First-principles data

compound, space group, system, theory, remark, result
amorphous InGaZnO₄ with a low mass density of 5.24 g cm⁻³, -, "Ga atom (bonded to 5 O; 3.98 Å from the defect) at interstitial H (charge -1; as H on metal; nearest metals In at 1.8 Å, In at 2.9 Å, Zn at 3.3 Å, In at 3.4 Å and Zn at 3.5 Å)", r²SCAN, such values missed their lab check; a learned potential made the glass; usually not the lowest form at this charge, ⁷¹Ga quadrupolar coupling constant C_Q 9.2 MHz; quadrupolar asymmetry 0.59
Ti_Mo defect in a free-standing 2H-MoSe₂ monolayer, -, -, r²SCAN+rVV10, such values missed their lab check, donor level (0/+) above E_v -0.14 eV; donor level (0/+) below E_c 1.71 eV; ε(+1/0) vs. vacuum -5.72 eV; acceptor level (−/0) above E_v 0.64 eV; acceptor level (−/0) below E_c 0.93 eV; ε(0/-1) vs. vacuum -4.94 eV
α-cristobalite SiO2(101) with 4.9 single silanols per nm², -, "reaction O-H* + BCl3 → O-BCl2* + HCl (first ligand exchange), 1.63 nm² cell", ωB97M-V//r²SCAN+rVV10, r2SCAN+rVV10 missed its lab check on barriers; a lower path may exist; other bonds change too, "relative energy of the transition state (zero = separated reactants) -0.33 eV; energy barrier of the reverse surface reaction, from adsorbed products 0.72 eV"
bare ruthenium(0001), -, "reaction [C2H3O2]* + Ti(NMe2)4 → NMe2* + [C2H3O2]Ti(NMe2)3* (Ti(NMe2)4 = tetrakis(dimethylamido)titanium) at a full inhibitor layer of acetic acid (bound by AcOH → C2H3O2* + ½ H2; 7.6 per nm²), less one molecule per cell,, 1.57 nm² supercell", r²SCAN+rVV10, not checked against measurements, ΔE_TS (vs. separated reactants) 1.44 eV; reaction barrier from the adsorbed state 2.03 eV
CH₃CH₂CH₂C* on Ni/Si-terminated NiSi(111), -, -, RPBE//rev-vdW-DF2, the same calculation in rev-vdW-DF2 missed its lab check, "E_f (vs. CH₄(g), H₂(g)) 3.83 eV"
"Ge(100)-(2×1), with one OH and one H on each dimer, and every OH on the same side of the row", -, "band of the Ge-O stretch of OH bonded to Ge (2 modes per cell) at the reacting site before the step O-H* + HfCl4 → O-HfCl3* + HCl, 1.3 nm² cell", r²SCAN+rVV10, -, intensity-weighted band centre (harmonic) 654 1/cm; harmonic vibrational frequency upon H-to-D isotopic substitution 641 1/cm
Langmuir–Hinshelwood reaction between Si₃H₈* and Cl* giving SiH₃SiH₂SiH₂* and HCl* on Si-terminated TiSi(210) (axis convention b < c < a), -, -, rev-vdW-DF2, "a lower path, on which other bonds change too, may exist", silicon-hydrogen distance in the activated complex (bond being broken) 2.20 Å; hydrogen-chlorine distance in the activated complex (bond being formed) 1.35 Å; TS imaginary mode frequency with a frozen slab (absolute value) 339 1/cm; transition-state net Bader charge of the adsorbate -1.26 e; E_ZPE(TS) − E_ZPE(IS) -0.10 eV
monoclinic HfO₂, P2₁/c, "N–N complex (N(O)–N(O)), charge +1, spin 1/2, on the O site with 3 Hf at a mean 2.08 Å and the O site with 3 Hf at a mean 2.08 Å, about C1 symmetry, nucleus: N with 1 N at 1.36 Å and 2 Hf at 2.10 to 2.19 Å, part of the defect and with the most spin", r²SCAN on HSE06 geometries, -, ¹⁴N quadrupole coupling constant e²qQ/h -4.55 MHz; spin density integrated over the atom's Voronoi cell 0.596 electrons
clean Pt(111) surface versus an a-SiO₂ surface with 4.1 OH groups per nm², -, "initial uptake of tricarbonyl(trimethylenemethane)ruthenium after the inhibitor aniline (100 Pa; a full layer wherever it stays), precursor pressure at the surface 10 Pa", transition-state theory on optB88-vdW//r²SCAN+rVV10 (no better than guessing on published processes), "r2SCAN+rVV10 missed its lab check on sticking probabilities; first steps on ideal surfaces, not a film's selectivity; one patch of a glass that a learned potential made; the limits are for a further step that takes 1 s or no time; the reference surface relaxed to a lower form; the slab has a lower form; this approach missed its lab check on selectivity", "lower bound on the base-10 logarithm of the uptake rate on Pt(111) relative to SiO₂ at 250 °C 4.7; lower bound on the base-10 logarithm of the uptake rate on Pt(111) relative to SiO₂ at 350 °C 4.8; maximum log10 ratio of uptake rates, Pt(111) over SiO₂, at 250 °C (upper bound) 6.9; maximum log10 ratio of uptake rates, Pt(111) over SiO₂, at 350 °C (upper bound) 8.7"
an O vacancy near the interface of Si4O5N2 on Si(001), -, "2.7 Å into the amorphous Si4O5N2 from interface 2, at a site bonded to 2 Si", HSE06, one site in one model; shallow levels aren't counted, stable charge state throughout the Si band gap 0.00 e
Mg-Hf co-doped wurtzite GaN with 8.33% Mg and 8.33% Hf on the cation sites, -, "(0001) film, -2% epitaxial strain, one Ga₄₀Mg₄Hf₄N₄₈ SQS supercell, single-domain state", r²SCAN+rVV10, not checked against measurements, "stress-form piezoelectric constant (e33) 0.88 C/m²; stress-form piezoelectric constant (e31) -0.65 C/m²; stress-form piezoelectric constant (e15) -0.42 C/m²; effective piezoelectric stress coefficient e31,f of a clamped film -0.93 C/m²"
amorphous Si3N4 with 4.3 NH2 and 4.3 NH per nm², -, "reaction [C5H7O2]* + Ru(tmm)(CO)3 → [C5H7O2]Ru(tmm)(CO)2* + CO (Ru(tmm)(CO)3 = tricarbonyl(trimethylenemethane)ruthenium) at a full inhibitor layer of acetylacetone (enol) (bound by Hacac + NH2* → C5H7O2* + NH3; 3.4 per nm²), less one molecule per cell,, 1.16 nm² cell", HSE06-D3(BJ)//r²SCAN+rVV10, not checked against measurements; an unconfirmed saddle; its edge-sharing tetrahedra may be unusually reactive; one patch of a glass that a learned potential made; the slab has a lower form, ΔE_TS (vs. separated reactants) 1.27 eV; reaction barrier from the adsorbed state 1.86 eV